First-principles data

formula; case; functional; remark; result
CH3-terminated amorphous SiO2 (4.1 Si-CH3 nm⁻²); "surface Si atom (bonded to 3 O, and to O of the adsorbate; 1.5 Å below the adsorbate-free surface's top heavy atom) beside reacted NO (turned into CH3NO (with CH3 from the slab, on Si)), θ = 0.69 nm⁻²"; r2SCAN+rVV10; "one small patch, and a learned potential made the glass; other products may be lower"; "minimum bond distance r_min(Si–O) 1.60 Å; longest Si–O bond length 1.65 Å; interatomic distance of the Si-O bond (substrate to adsorbate) 1.67 Å"
clean TiN(100) slab; Si atom (bonded to 4 O, and to N of the surface) of intact adsorbed Si(OEt)4, θ = 0.86 nm⁻²; r2SCAN+rVV10; -; "minimum bond distance r_min(Si–O) 1.68 Å; longest Si–O bond length 1.78 Å; Si–N(surf) bond length 1.82 Å; z coordinate relative to the highest non-hydrogen atom of the slab without adsorbate 2.1 Å"